Simulation summary

PtO (P63mc) was studied in HSE06 (remark: doubtful: it includes the strain energy of another functional's geometry), where its energy relative to the P42/m structure equals 754.9 meV/atom.